Task: estimate the r²SCAN result for an In atom (bonded to 4 O; to 5 O without the defect; 2.54 Å from the defect) at interstitial H (charge -1; as H on metal; nearest metals Ga at 1.6 Å, Ga at 2.3 Å, In at 2.5 Å, Ga at 3.0 Å and Ga at 3.2 Å) in melt-quenched amorphous InGaZnO4 (quench rate 270 K/ps) (remark: such values missed their lab check, which had only other elements; a learned potential made the glass; usually not the lowest form at this charge).
Answer: quadrupole coupling C_Q of ¹¹⁵In 204 MHz and field-gradient asymmetry η 0.76